Simulation summary

[DFT-HSE06] GdTiTaO6 in P312: V/N = 12.7 Å^3/atom
[r2SCAN+rVV10] ZnBeGe2N4 in Pc: V/N = 10.2 Å^3/atom